With HSE, we obtain for a Ta substitutional on C in beta-silicon carbide (net charge +3, off-centre Ta in the optimised geometry, akin to an interstitial with an adjacent vacancy) a distance from Ta to C (the 3 nearest C among the neighbors of Ta and of its starting site) of 2.10 Å, a stretching force constant between Ta and C (the 3 nearest C among the neighbors of Ta and of its starting site) of 12.3 eV/Å², a distance from Ta to Si (the 3 nearest Si among the neighbors of Ta and of its starting site) of 2.33 Å, a stretching force constant between Ta and Si (the 3 nearest Si among the neighbors of Ta and of its starting site) of 19.1 eV/Å², a distance from Ta to Si (the 4th nearest Si among the neighbors of Ta and of its starting site) of 3.15 Å and a stretching force constant between Ta and Si (the 4th nearest Si among the neighbors of Ta and of its starting site) of 0.1 eV/Å².